DFT results

| formula | case | functional | remark | result |
|---|---|---|---|---|
| 5-layer stack of WS2 in AbA BcB CaC AcA BaB stacking | sites lettered from the bottom, anions in capitals | HSE06 on r²SCAN+rVV10 geometries | not checked against measurements | Γ-point valence band edge referenced to the upper vacuum level -5.496 eV; share of the VBM partial charge density in layer 1 from the bottom 3 %; share of the VBM partial charge density in layer 2 from the bottom 21 %; share of the VBM partial charge density in layer 3 from the bottom 40 %; share of the VBM partial charge density in layer 4 from the bottom 30 %; share of the VBM partial charge density in layer 5 from the bottom 6 % |
| a 3-layer stack of WSe2 in AbA BcB AbA stacking | sites lettered from the bottom, anions in capitals | HSE06 on r²SCAN+rVV10 geometries | not checked against measurements | Γ-point valence band edge referenced to the upper vacuum level -5.278 eV; share of the VBM partial charge density in layer 1 from the bottom 20 %; share of the VBM partial charge density in layer 2 from the bottom 60 %; share of the VBM partial charge density in layer 3 from the bottom 20 %; energy of the conduction band bottom at 0.53 of the Γ-to-K line with the top-side vacuum level set to zero -3.504 eV; fraction of the CBM state localized on layer 1 from the bottom 29 % |
| MoS2 (4 layers, stacked AbA BcB CaC AbA) | sites lettered from the bottom, anions in capitals | r²SCAN+rVV10 | not checked against measurements | Γ-point valence band edge referenced to the upper vacuum level -5.611 eV; share of the VBM partial charge density in layer 1 from the bottom 5 %; share of the VBM partial charge density in layer 2 from the bottom 28 %; share of the VBM partial charge density in layer 3 from the bottom 48 %; share of the VBM partial charge density in layer 4 from the bottom 19 %; conduction band minimum at K relative to the top vacuum level -4.550 eV |